According to LAK on r2SCAN geometries, an O atom (bonded to 2 Ga and 1 Zn; 2.82 Å from the defect) at interstitial H (charge -1; as a hydroxyl; nearest metals Zn at 2.4 Å, Ga at 2.5 Å, Ga at 2.7 Å, Zn at 2.9 Å and Zn at 2.9 Å) in amorphous InGaZnO4 (remark: such values missed their lab check; a learned potential made the glass; it may ionize in a larger cell; metals trap two of the electrons, and in HSE06 such forms are almost never as stable as charge +1) has a ¹⁷O NMR quadrupolar coupling parameter C_Q of 3.82 MHz.